Calculated properties

Formula & Symmetry & Case & Method & Remark & Result \\
\hline
Ti2C & Fd-3m & -3% biaxial strain in the (001) plane & GFN1-xTB (tight binding) & - & energy relative to the unstrained structure 23.31 meV/atom; ⟨σ_∥⟩ (tension positive) -10.53 GPa \\
ordered Si0.5Ge0.5 & Cm & +1.6% biaxial strain parallel to (010) & GGA-PBE & - & a 13.37 Å; unit-cell parameter b 3.943 Å; cell length c 5.700 Å; D_calc 3.691 g/cc; average distance from each atom to its closest neighbor 2.427 Å; d_min(Si–first shell) 2.397 Å \\
ordered Sn0.25Si0.75 & R3m & -3% uniaxial deformation along [0001] & GFN1-xTB (tight binding) & - & energy relative to the unstrained structure 8.298 meV/atom; σ (uniaxial, tension positive) -3.696 GPa \\
Fe4Co2PtNi & Amm2 & -1.2% uniaxial deformation along [100] & PET-OMat-S (machine-learned potential) & doubtful: it relaxed to a cell whose proportions differ from the given one's by over 8% & volume per atom 12 Å³ per atom \\